DFT results

Pd incorporated on the Ag sublattice (site 3 of 3) in Ag3 Al1 Cu3 in R3m, no. 160 (1 in 12) was studied in r²SCAN, where its substitution energy E_sub equals -0.53 eV.
Ti5MnIr6 in P2/m was studied in r²SCAN (remark: not the ground state), where its net magnetic moment μ equals 0.33 Bohr magnetons per atom.
The (110) surface of Sc2NiIn in P4/mmm (4.5 Å film) was studied in HSE06, where its theoretical VBM–CBM gap equals 0.00 eV.
Within PBEsol, Ag2 Ta1 in P6/mmm, no. 191 is found to have a theoretical VBM–CBM gap of 0.00 eV.